Calculations on the reaction C6H15OSi* + H* → C6H16OSi at a full inhibitor layer of butyl(dimethylamino)dimethylsilane (bound by SiMe2(nBu)(NMe2) + H* → SiC6H15* + C2H7N; 2.1 per nm²) on a-SiO<sub>2</sub> with an OH site density of 4.1 sites/nm² (slab cell with a surface area of 1.45 nm²) with transition-state theory on HSE06-D3(BJ)//r2SCAN+rVV10 (remark: r2SCAN+rVV10 missed its lab check on layers' densities and losses; a higher saddle may lie on the way; an unconfirmed saddle; one patch of a glass that a learned potential made; the saddle covers only part of the step; the slab has a lower form; with estimated vibrations) yield a log10 of the site-normalised net rate (s⁻¹) at 150 °C, parallel reactions not considered of -14.7, a log10 of the site-normalised net rate (s⁻¹) at 250 °C, parallel reactions not considered of -8.1, a log10 of the site-normalised net rate (s⁻¹) at 350 °C, parallel reactions not considered of -3.7 and a log10 of the site-normalised net rate (s⁻¹) at 450 °C, parallel reactions not considered of -0.9.